amorphous InGaZnO₄, Zn atom (neighbours O at 1.90, 1.93, 1.98 and 2.03 Å; nearest metal Ga at 2.99 Å; 2.45 Å from the defect) at interstitial H (charge +1; as a hydroxyl; nearest metals Ga at 2.3 Å, Zn at 2.5 Å, Zn at 2.5 Å, In at 2.6 Å and Zn at 2.7 Å) / HSE06 on r2SCAN geometries (remark: such values missed their lab check; a learned potential made the glass) / C_Q (e²qQ/h) of ⁶⁷Zn: 20.9 MHz / EFG asymmetry parameter η: 0.35
α-cristobalite SiO2(101) with 4.9 single silanols per nm², band of the antisymmetric N-C stretch of CH3 bonded to N (mixed with the rock of CH3 bonded to C; rock of CH3 bonded to N; one mode per cell) at the reacting site after the step O-H* + Mo(NtBu)2(NMe2)2 → O-Mo(NtBu)2(NMe2)* + HNMe2, 1.6 nm² cell / r2SCAN+rVV10 (remark: such values missed their lab check in r2SCAN+rVV10; the product may have lower forms) / harm. freq.: 1180 cm^-1
monoclinic ZrO2 (P21/c), vacancy of O next to a vacancy of O, in its lowest form at each charge / HSE06 (remark: the supercell may bias an open shell's anisotropy; its two charges lie on unlike sites or axes; not checked against measurements) / CTL (0/-1) referenced to the valence band edge, cell volume changed hydrostatically by -1.5%: 4.769 eV / CTL (0/-1) referenced to the valence band edge, cell volume changed hydrostatically by +1.5%: 4.775 eV / ε(0/-1) − E_VBM at -2% biaxial (001) strain: 4.902 eV / ε(0/-1) − E_VBM at +2% biaxial (001) strain: 4.733 eV / (0/-1) charge transition level above the VBM at -1% strain under uniaxial stress along [100]: 4.813 eV / (0/-1) charge transition level above the VBM at +1% strain under uniaxial stress along [100]: 4.709 eV
amorphous HfO2 with 6.7 OH per nm², after replacing 5.0 OH per nm² by F, removal of one surface atom as HfF4(g), 1.20 nm² cell / RPBE//r2SCAN+rVV10 (remark: not checked against measurements; a rebuilt layer, which a real surface needn't reach; an upper bound; one patch of a glass that a learned potential made) / energy required for removal at the least strongly held site found, any ligands being taken from the surface: 2.77 eV
clean Mo(110), ordered monolayer of the phosphonic acid C6H7O3P (R-PO(OH)2 → RPO3* + H2, R = phenyl) / BEEF-vdW on rev-vdW-DF2 geometries (remark: this kind of calculation missed its lab check) / surface coverage that minimizes the energy per molecule (out of 3.58, 4.09 and 4.77): 3.58 molecules/nm²
gaseous TaOI⁻, doublet, anion of: iodooxotantalum / ωB97X-D3(BJ) / net atomic charge of tantalum in the Hirshfeld scheme: -0.13 e / net atomic charge of oxygen in the Hirshfeld scheme: -0.48 e / net atomic charge of iodine in the Hirshfeld scheme: -0.38 e / spin population (Hirshfeld) of the tantalum atom: 0.98 / spin population (Hirshfeld) of the oxygen atom: -0.02 / spin population (Hirshfeld) of the iodine atom: 0.04
a-Ta₂O₅ with an OH site density of 4.7 sites/nm², reaction O-H* + Ru(EtCp)(NC4H4) → O-Ru(NC4H4)* + EtCpH (Ru(EtCp)(NC4H4) = (ethylcyclopentadienyl)(pyrrolyl)ruthenium), 1.27 nm² cell / r2SCAN+rVV10 (remark: this method missed its lab check on barriers; one patch of a glass that a learned potential made; the slab has a lower form) / reaction barrier from the adsorbed state: 2.21 eV / transition-state energy relative to the separated reactants: 0.25 eV
amorphous ternary oxide containing gallium and zinc in a mole ratio of 2 to 1, Ga atom (bonded to 4 O; 3.60 Å from the defect) at an O vacancy holding one H (charge -1; as H on metal; the missing O was bonded to 2 Ga and 2 Zn; nearest metals Ga at 1.1 Å, Ga at 1.7 Å, Zn at 2.5 Å, Ga at 3.2 Å and Zn at 3.4 Å) / r2SCAN (remark: not checked against measurements; a learned potential made the glass; metals trap two of the electrons, and in HSE06 such forms are almost never as stable as charge +1; includes a lasting rearrangement of the glass; without the cell's charged background, about 0.2 eV higher per unit of positive charge; with the core hole its sign may differ) / Ga 1s XPS binding energy shift (initial-state approximation) referenced to the mean of all Ga sites in the defect-free film: 0.11 eV / Ga 1s binding energy shift in the initial-state approximation, relative to the same atom without the defect: -0.03 eV